Calculated properties

crystal & space group & theory & mean distance from B to its 6 nearest neighbours [Å] \\
\hline
Co$_4$BC & Fdd2 & r²SCAN & 1.950 \\
Sc$_4$Ta$_2$BC$_3$ & P1 & r²SCAN & 2.334 \\